phonons alone in r2SCAN, at 300 K predicts that LuHgIn (P63mc) has an electron MFP at 300 K from r²SCAN of 21.2 nm.

phonons alone in r2SCAN, at 300 K gives Lu₂RuZn (Fm-3m) an electron MFP at 300 K from r²SCAN of 8.0 nm.

phonons alone in r2SCAN, at 300 K predicts that RbKCu4Si2 (R-3m) has an electron MFP at 300 K from r²SCAN of 7.9 nm.

phonons alone in r2SCAN, at 300 K predicts that AlB2-type YB2 (P6/mmm) has an electron MFP at 300 K from r²SCAN of 9.7 nm.

phonons alone in r2SCAN, at 300 K predicts that γ-ZrH (P4₂/mmc) has an electron MFP at 300 K from r²SCAN of 6.0 nm.

phonons alone in r2SCAN, at 300 K predicts that IrZn (P-6m2) has an electron MFP at 300 K from r²SCAN of 10.5 nm.

phonons alone in r2SCAN, at 300 K gives CaPdCd (P-62m) an electron MFP at 300 K from r²SCAN of 16.5 nm.

phonons alone in r2SCAN, at 300 K gives Zr₆PtBi₂ (P-62m) an electron MFP at 300 K from r²SCAN of 4.2 nm.